| crystal | symmetry | case | theory | remark | formation energy [eV] |
|---|---|---|---|---|---|
| MnPt3Ni8 | P2/m | neutral vacancy on the Ni sublattice (site 5 of 5), 24-atom cell, chemical potentials of the pure elements | hybrid DFT (HSE06) | doubtful: it includes the strain energy of another functional's geometry | 1.61 |
| Mg2NiCu3 | R-3m | neutral Ni antisite on the Cu site, 24-atom cell, chemical potentials of the pure elements | vdW-DF-cx | doubtful: it includes the strain energy of another functional's geometry | 0.00 |
| CsClF2 | R-3m | neutral Cl vacancy, 32-atom cell, from the pure elements | DFT (r2SCAN) | - | 2.22 |
| Pt2Te3 | R-3c | neutral Te interstitial, 30-atom cell, Te-rich | DFT (r2SCAN) | - | 2.51 |